First-principles data

Calculations on Cu lattice self-diffusion with RPBE (remark: the same calculation in r2SCAN missed its lab check) yield a V_Cu formation energy of 1.01 eV and a self-interstitial formation energy E$_f$^SIA of Cu of 3.05 eV.
With RPBE+D4, we obtain for Cu self-diffusion along the coincidence interface of Cu(111) with two sheets of graphene (12:13 surface unit cell match, twist angle 16.1°, graphene strain -1.5% and -1.5%) (remark: the same calculation in r2SCAN missed its lab check; an idealized interface) a V_Cu formation energy of 1.16 eV.